First-principles data

Calculations on a surface Si atom (bonded to H and 3 Si; 0.2 Å below the adsorbate-free surface's top heavy atom) beside reacted HCOOH (split into CHO2 (on Si) and H (on Si)) on bare Si(100), with buckled dimers (p(2×2)) (coverage 0.85 per nm²) with r²SCAN on r²SCAN+rVV10 geometries (remark: other products may be lower) yield a net Bader charge of the silicon atom in the ground state of 0.78 e and a Si Bader charge (core-hole state, incl. hole charge) of -0.68 e.
Calculations on a surface Si atom (bonded to 3 O, and to O of the adsorbate; 3.3 Å below the adsorbate-free surface's top heavy atom) beside reacted Hf(OMe)4 (split into C3H9HfO3 (on O) and CH3O (on Si)) on amorphous SiO2 with 4.1 F per nm² (coverage 0.69 per nm²) with r²SCAN on r²SCAN+rVV10 geometries (remark: one small patch, and a learned potential made the glass; the surface is metastable, as it has a lower form; other products may be lower) yield a net Bader charge of the silicon atom in the ground state of 3.22 e and a Si Bader charge (core-hole state, incl. hole charge) of 3.48 e.